DFT results

compound & space group & case & functional & ΔE$_{sub}$ [eV] \\
\hline
Ca$_2$SnO$_4$ & Pbam, #55 & point defect Ta$_{\mathrm{Sn}}$, substitution level 1/4 & DFT-r2SCAN & -2.9 \\